DFT results

- TiS2 (space group Pa-3): HSE06+D3(BJ) (remark: doubtful: it includes the strain energy of another functional's geometry) energy relative to the 1T phase 326.3 meV/atom
- VTe2 (space group Pa-3): HSE06 (remark: doubtful: it includes the strain energy of another functional's geometry) energy relative to the 1T phase -260.8 meV/atom
- Te2Ti (space group #194): PET-OMat-S (machine-learned potential) (remark: doubtful: it includes the strain energy of another functional's geometry) energy relative to the 1T phase 112.4 meV/atom
- SiTe2 (space group #194): TPSS (remark: doubtful: it includes the strain energy of another functional's geometry) energy relative to the 1T phase 201.4 meV/atom